Simulation summary

| Formula | Space group | Functional | Result |
|---|---|---|---|
| tetragonal Y2Cu4P5 | I4/mmm | r2SCAN | N_4d(EF) of Y in states/(eV·Y atom) 0.18; N_3d(EF) of Cu in states/(eV·Cu atom) 0.15; N_3p(EF) of P in states/(eV·P atom) 0.30 |
| LaNiRh | P-6m2 | r2SCAN | N_5d(EF) of La in states/(eV·La atom) 0.081; N_4f(EF) of La in states/(eV·La atom) 0.023; N_3d(EF) of Ni in states/(eV·Ni atom) 0.15; N_4d(EF) of Rh in states/(eV·Rh atom) 0.18 |
| rhombohedral Sr3YAl8 | R3m | r2SCAN | N_4d(EF) of Sr in states/(eV·Sr atom) 0.41; N_4d(EF) of Y in states/(eV·Y atom) 0.71; N_3p(EF) of Al in states/(eV·Al atom) 0.29 |
| Y3SiTe2 | Immm | r2SCAN+rVV10 | N_4d(EF) of Y in states/(eV·Y atom) 0.55; N_3p(EF) of Si in states/(eV·Si atom) 0.10; N_5s(EF) of Te in states/(eV·Te atom) 0.003; N_5p(EF) of Te in states/(eV·Te atom) 0.065 |
| orthorhombic CsCu4Cl7 | Pmn2_1 | r2SCAN+U+rVV10 | N_3d(EF) of Cu in states/(eV·Cu atom) 0.26; N_3p(EF) of Cl in states/(eV·Cl atom) 0.083 |
| Ag3Al | I4/mmm | r2SCAN | N_4d(EF) of Ag in states/(eV·Ag atom) 0.051; N_3p(EF) of Al in states/(eV·Al atom) 0.54 |
| BaPd8P4 | I4/m | r2SCAN | N_5d(EF) of Ba in states/(eV·Ba atom) 0.31; N_4d(EF) of Pd in states/(eV·Pd atom) 0.29; N_3p(EF) of P in states/(eV·P atom) 0.45 |
| trigonal Nb4In2CN | P-3m1 | r2SCAN | N_4d(EF) of Nb in states/(eV·Nb atom) 0.83; N_5s(EF) of In in states/(eV·In atom) 0.045; N_5p(EF) of In in states/(eV·In atom) 0.17; N_2p(EF) of C in states/(eV·C atom) 0.081; N_2p(EF) of N in states/(eV·N atom) 0.15 |
| Sr2CuAgN | P4/mmm | r2SCAN | N_4d(EF) of Sr in states/(eV·Sr atom) 0.51; N_3d(EF) of Cu in states/(eV·Cu atom) 0.11; N_4d(EF) of Ag in states/(eV·Ag atom) 0.018; N_2p(EF) of N in states/(eV·N atom) 0.21 |
| tetragonal Ca2ScAg3 | P4/mmm | r2SCAN | N_3d(EF) of Ca in states/(eV·Ca atom) 0.70; N_3d(EF) of Sc in states/(eV·Sc atom) 0.94; N_4d(EF) of Ag in states/(eV·Ag atom) 0.043 |
| cubic Mg13Al14 | Im-3m | r2SCAN | N_3p(EF) of Al in states/(eV·Al atom) 0.35 |
| hexagonal RhCu3Ga3 | P6_3/m | r2SCAN | N_4d(EF) of Rh in states/(eV·Rh atom) 0.65; N_3d(EF) of Cu in states/(eV·Cu atom) 0.13; N_4s(EF) of Ga in states/(eV·Ga atom) 0.068; N_4p(EF) of Ga in states/(eV·Ga atom) 0.30 |
| tetragonal HfAu2Zn | P4/mmm | r2SCAN | N_5d(EF) of Hf in states/(eV·Hf atom) 0.91; N_5d(EF) of Au in states/(eV·Au atom) 0.098; N_3d(EF) of Zn in states/(eV·Zn atom) 0.006 |
| orthorhombic Zr2Pd3 | Cmcm | r2SCAN | N_4d(EF) of Zr in states/(eV·Zr atom) 0.82; N_4d(EF) of Pd in states/(eV·Pd atom) 0.16 |
| tetragonal TiAlSb | I4/mmm | r2SCAN | N_3d(EF) of Ti in states/(eV·Ti atom) 0.59; N_3p(EF) of Al in states/(eV·Al atom) 0.095; N_5s(EF) of Sb in states/(eV·Sb atom) 0.028; N_5p(EF) of Sb in states/(eV·Sb atom) 0.14 |
| rhombohedral Na3HgF6 | R3 | r2SCAN | N_5d(EF) of Hg in states/(eV·Hg atom) 2.53; N_2p(EF) of F in states/(eV·F atom) 1.01 |
| orthorhombic Ti3Pt5 | Ibam | r2SCAN | N_3d(EF) of Ti in states/(eV·Ti atom) 0.91; N_5d(EF) of Pt in states/(eV·Pt atom) 0.20 |
| orthorhombic rhodium monoboride | Pnma | r2SCAN | N_4d(EF) of Rh in states/(eV·Rh atom) 0.14; N_2p(EF) of B in states/(eV·B atom) 0.045 |
| laitakarite (Bi4Se3) | R-3m | r2SCAN+rVV10 | N_6s(EF) of Bi in states/(eV·Bi atom) 0.001; N_6p(EF) of Bi in states/(eV·Bi atom) 0.068; N_4p(EF) of Se in states/(eV·Se atom) 0.007 |
| tetragonal AgCu2MnS4 | I-42m | r2SCAN | N_4d(EF) of Ag in states/(eV·Ag atom) 0.17; N_3d(EF) of Cu in states/(eV·Cu atom) 0.47; N_3d(EF) of Mn in states/(eV·Mn atom) 0.50; N_3p(EF) of S in states/(eV·S atom) 0.49 |
| hexagonal ZrNiAuAl | P6_3mc | r2SCAN | N_4d(EF) of Zr in states/(eV·Zr atom) 0.79; N_3d(EF) of Ni in states/(eV·Ni atom) 0.53; N_5d(EF) of Au in states/(eV·Au atom) 0.12; N_3p(EF) of Al in states/(eV·Al atom) 0.33 |
| orthorhombic Y3RhIr2Ga2Sn | Amm2 | r2SCAN | N_5p(EF) of Sn in states/(eV·Sn atom) 0.55 |
| rhombohedral BaLaRh | R-3m | r2SCAN+rVV10 | N_5d(EF) of Ba in states/(eV·Ba atom) 0.44; N_5d(EF) of La in states/(eV·La atom) 0.57; N_4f(EF) of La in states/(eV·La atom) 0.044; N_4d(EF) of Rh in states/(eV·Rh atom) 0.084 |
| CaIn8 | I4/mmm | r2SCAN | N_3d(EF) of Ca in states/(eV·Ca atom) 0.28; N_5s(EF) of In in states/(eV·In atom) 0.12; N_5p(EF) of In in states/(eV·In atom) 0.29 |
| tetragonal Ag2MgSbS4 | I-4 | r2SCAN+rVV10 | N_4d(EF) of Ag in states/(eV·Ag atom) 0.073; N_5s(EF) of Sb in states/(eV·Sb atom) 0.43; N_5p(EF) of Sb in states/(eV·Sb atom) 0.007; N_3p(EF) of S in states/(eV·S atom) 0.35 |
| tetragonal Sm2Ru5Ga9 | I4/mmm | r2SCAN | N_5d(EF) of Sm in states/(eV·Sm atom) 0.17; N_4d(EF) of Ru in states/(eV·Ru atom) 0.37; N_4s(EF) of Ga in states/(eV·Ga atom) 0.008; N_4p(EF) of Ga in states/(eV·Ga atom) 0.082 |
| orthorhombic Zr3Cr2Ga6 | Pmmn | r2SCAN | N_4d(EF) of Zr in states/(eV·Zr atom) 0.86; N_3d(EF) of Cr in states/(eV·Cr atom) 0.69; N_4s(EF) of Ga in states/(eV·Ga atom) 0.027; N_4p(EF) of Ga in states/(eV·Ga atom) 0.21 |
| tetragonal CrGeON | P4/mmm | r2SCAN | N_3d(EF) of Cr in states/(eV·Cr atom) 0.46; N_4s(EF) of Ge in states/(eV·Ge atom) 0.22; N_4p(EF) of Ge in states/(eV·Ge atom) 0.12; N_2p(EF) of O in states/(eV·O atom) 0.12; N_2p(EF) of N in states/(eV·N atom) 0.24 |
| tetragonal Fe3Ni | P4/mmm | r2SCAN | N_3d(EF) of Fe in states/(eV·Fe atom) 0.52; N_3d(EF) of Ni in states/(eV·Ni atom) 1.06 |
| Pd3SbTe | Pmc21 | r2SCAN | N_4d(EF) of Pd in states/(eV·Pd atom) 0.40; N_5s(EF) of Sb in states/(eV·Sb atom) 0.064; N_5p(EF) of Sb in states/(eV·Sb atom) 0.60; N_5s(EF) of Te in states/(eV·Te atom) 0.039; N_5p(EF) of Te in states/(eV·Te atom) 0.73 |
| orthorhombic NbWMo2B4 | Amm2 | r2SCAN | N_4d(EF) of Nb in states/(eV·Nb atom) 0.50; N_5d(EF) of W in states/(eV·W atom) 0.68; N_4d(EF) of Mo in states/(eV·Mo atom) 0.70; N_2p(EF) of B in states/(eV·B atom) 0.086 |
| orthorhombic MgSn | Amm2 | r2SCAN | N_5s(EF) of Sn in states/(eV·Sn atom) 0.066; N_5p(EF) of Sn in states/(eV·Sn atom) 0.54 |